DFT results

SCAN+rVV10 run on AuNa₄P₂Rb in R3̄m finished: electron effective mass = 0.54 m₀
DFT-PBEsol run on ordered Si₀.₅Ge₀.₅ in R3̄m, (0001) biaxial strain, ε = +0.75% finished: volume = 22 Å^3/atom
DFT-PBEsol run on MnSn in P2₁3 finished: volume = 16 Å^3/atom
DFT-HSE06 run on Sr6Bi3IBr2 in C2/m, +1.5% biaxial strain in the (001) plane finished: lowest optical-branch frequency at the BZ center (negative for an imaginary mode) = 11.84 cm^-1
PBEsol+SOC run on Ti2PdCu in P4/mmm, on the lattice of Sc2PdCu finished: mean density of states in a window of roughly ±0.2 eV centred on E_F = 1.378 states/eV per atom, max. atomic spin moment m_s = 0.468 μ_B, maximum absolute local orbital moment = 0.004 μ_B
DFT-r2SCAN run on Cl₆GeRbSc in P312, (101̄0) biaxial strain, ε = -0.75% finished: E_strain = 0.172 meV per atom, average in-plane stress (σ_xx + σ_yy)/2 (tensile > 0) = -0.121 GPa
DFT-PBEsol run on AuSnSrZn₂ in Imm2 finished: lowest optical-branch frequency at the BZ center (negative for an imaginary mode) = 59.02 cm^-1, λ_e-ph = 0.540, electron mean free path at 300 K = 6.417 nm
PET-OMat-S (machine-learned potential) run on GeInN₂Nb₄ in P6̄m2 finished: volume = 15 Å^3/atom